Computed values

When AlSiTe (R-3m, No. 166) is calculated with HSE, the net magnetization is 0.00 Bohr magnetons per atom.